Simulation summary

When the (110) surface of W2Mo [Cmme] (5.1 Å film) is calculated with GGA-PBEsol, the work function is 4.42 eV.